SnTiSi2O8 [Immm, No. 71], with the lattice vectors of SnGeSi2O8 by DFT-PBE (remark: doubtful) => conduction-band effective mass 1.66 mₑ
ReMo3S8 (rhenium molybdenum sulfide) [Imm2, No. 44] by PBE+D3(BJ) => atomic volume 17.1 A^3/atom
Mn4ScB3O10 [Cm, No. 8] by DFT (r2SCAN) => magnetic moment 0.00 μB/atom
Sn2Ge5Pb [P3m1, No. 156] by DFT (LDA) => D(E) averaged from about 0.2 eV below to about 0.2 eV above E_F 0.104 states/eV per atom
ordered GeTe0.5Se0.5, 2D form by HSE06@PBE (remark: doubtful) => electron affinity (EA) 3.34 eV
ZnTlGaO4 (zinc thallium gallium oxide) [R3m, No. 160], +2% uniaxial deformation along [11-20], cell otherwise fixed by DFT-PBE (remark: doubtful: the gap is so narrow that the bands may be inverted) => hole effective mass (harmonic mean over directions) 2.001 mₑ
GaAl3As4 [Amm2], +2.4% biaxial strain in the (100) plane, other dimensions held by DFT-PBEsol => calculated direct band gap 0.758 eV [measured: unstrained Ga0.25Al0.75As (alloy, F-43m): smallest direct gap = 2.42 eV (300 K, Schottky barrier photoresponse)]
β-MoSi2 [P6222], +3.6% biaxial strain in the (0001) plane by PW91 => lowest optical phonon frequency at Γ (imaginary shown as negative) 181.2 cm^-1
Al3PAsSb [Imm2] by MACE-MPA-0 (machine-learned potential) => Debye temperature from elastic constants 354.4 K
LuGa2AlSe6 (lutetium gallium aluminum selenide) [R3, No. 146] by optB88-vdW => conduction-band effective mass 0.08 mₑ
Al4SbPAs2 [Pm], -0.75% uniaxial strain along [001] by HSE06@PBE => calculated band gap 1.27 eV
ordered ZnCl1.5Br0.5 [P-6m2, No. 187] by DFT-PBEsol => formation enthalpy -0.87 eV atom⁻¹
AlN (aluminum nitride) [P63/mmc, No. 194] by r2SCAN+rVV10 (remark: doubtful: it includes the strain energy of another functional's geometry) => energy relative to wurtzite 317.9 meV/atom
Pb4SiC3 [P3m1, No. 156], under 4 GPa pressure by DFT (LDA) => atomic volume 18.0 A^3/atom
Fe-Ni compound FeNi2 [I4/mmm, No. 139] by DFT-PBEsol => D(E) averaged from about 0.2 eV below to about 0.2 eV above E_F 0.846 states/eV per atom, Fermi velocity averaged over the Fermi surface 3.562 10⁵ m/s, spin polarisation of the electronic states near the Fermi level -57.52 %, highest spin moment of any atom 2.660 μ_B
SrAs2O6 [P-31m, No. 162], under 2 GPa pressure by DFT (LDA) => calculated band gap 3.79 eV